α-quartz SiO2 in P3221, Al on Si's site next to As on Si's site, charge 0, C1 symmetry, local vibrational mode: the only one, mostly of atoms other than the defect's Al, in a phonon gap by r2SCAN (remark: its lab check passed, but had no case like this) => harmonic wavenumber 991 cm-1
4H-SiC, C–Mg complex (CSi–MgSi), 4H polytype, charge 0, C1 but nearly Cs symmetry, local vibrational mode: the 3rd highest of 4, mostly of atoms other than the defect's C, in a phonon gap by r2SCAN (remark: its lab check passed, but had no case like this; the ground state's spin is unsure) => harmonic wavenumber 681 cm-1
Si(100)-(2×1) with 0.5 ML OH and 0.5 ML H (one of each on every dimer, OH all on one side of the row), band of the rock of CH3 bonded to N (mixed with the rock of CH3 bonded to C; the higher in wavenumber of 2 such; 3 modes per cell) at the reacting site after the step O-H* + Hf(NEtMe)4 → O-Hf(NEtMe)3* + HNEtMe, lateral cell size 1.2 nm² by r2SCAN+rVV10 (remark: the product may have lower forms) => harmonic wavenumber (intensity-weighted mean) 1246 cm-1
β-Si<sub>3</sub>N<sub>4</sub>(0001) with 6.0 NH<sub>2</sub>/nm² and 6.0 NH/nm², loss peak (mostly the N-H stretch of weakly hydrogen-bonded NH bonded to two Si) in the infrared difference spectrum (after less before, reacting groups only, field normal to the surface, 20 cm-1 line width) of the step N-H* + SiH3(NiPr2) → N-SiH3* + HNiPr2, lateral cell size 1.5 nm² by r2SCAN+rVV10 (remark: such values missed their lab check in r2SCAN+rVV10; the product may have lower forms) => harmonic wavenumber 3383 cm-1
α-Al2O3 in R-3c, Zr on Al's site next to interstitial H, charge -1, C3 symmetry, local vibrational mode: the 2nd highest of 2, 2-fold degenerate by RPBE at r2SCAN's lattice => harmonic wavenumber 1158 cm-1
wurtzite GaN, P–H complex (P<sub>N</sub>–H<sub>i</sub>), charge +1, Cs symmetry, further mode above the host's phonon bands: the only one, largest on an N with 4 Ga as neighbours by r2SCAN (remark: the structure may be metastable in r2SCAN) => harmonic wavenumber 779 cm-1
HfZrO4 in Pc, Ga on Hf's site next to interstitial H, polar orthorhombic phase, Hf and Zr in alternate (001) planes, charge -2, C1 symmetry, local vibrational mode: the highest of 3 by HSE06 at r2SCAN's lattice (remark: the structure may be metastable in r2SCAN) => harmonic wavenumber 1532 cm-1
gaseous WS2⁺, doublet, cation of: tungsten disulfide by ωB97X-D3(BJ) => harmonic wavenumber (mode 1 of 3 in ascending order) 220 cm-1, harmonic wavenumber (mode 2 of 3 in ascending order) 607 cm-1, harmonic wavenumber (mode 3 of 3 in ascending order) 630 cm-1
hydroxylated m-HfO<sub>2</sub>(-111) with 2.3 terminal and 2.3 bridging OH groups per nm², gain peak (mostly the bend of NH bonded to C and Hf) in the infrared difference spectrum (after less before, reacting groups only, field normal to the surface, 20 cm-1 line width) of the step OH* + aniline → NHPh* + H2O, lateral cell size 1.3 nm² by r2SCAN+rVV10 (remark: such values missed their lab check in r2SCAN+rVV10; the product may have lower forms) => harmonic wavenumber 1210 cm-1
Ge(100)-(2×1) with 0.5 ML OH and 0.5 ML H (one of each on every dimer, OH all on one side of the row), gain peak (mostly the O-H stretch of OH bonded to Ge) in the infrared difference spectrum (after less before, reacting groups only, field normal to the surface, 20 cm-1 line width) of the step O-H* + MoO2Cl2 → O-MoO2Cl* + HCl, lateral cell size 1.3 nm² by r2SCAN+rVV10 (remark: the product may have lower forms) => harmonic wavenumber 3777 cm-1
gaseous SeCl(SH)⁺, doublet, cation of: chloro(sulfanyl)selenium by ωB97X-D3(BJ) => harmonic wavenumber (mode 1 of 6 in ascending order) 170 cm-1, harmonic wavenumber (mode 2 of 6 in ascending order) 275 cm-1, harmonic wavenumber (mode 3 of 6 in ascending order) 486 cm-1, harmonic wavenumber (mode 4 of 6 in ascending order) 491 cm-1, harmonic wavenumber (mode 5 of 6 in ascending order) 878 cm-1, harmonic wavenumber (mode 6 of 6 in ascending order) 2685 cm-1
gaseous FeOBr2, name: dibromooxoiron by ωB97X-D3(BJ) => harmonic wavenumber (mode 1 of 6 in ascending order) 87 cm-1, harmonic wavenumber (mode 2 of 6 in ascending order) 90 cm-1, harmonic wavenumber (mode 3 of 6 in ascending order) 97 cm-1, harmonic wavenumber (mode 4 of 6 in ascending order) 255 cm-1, harmonic wavenumber (mode 5 of 6 in ascending order) 416 cm-1, harmonic wavenumber (mode 6 of 6 in ascending order) 994 cm-1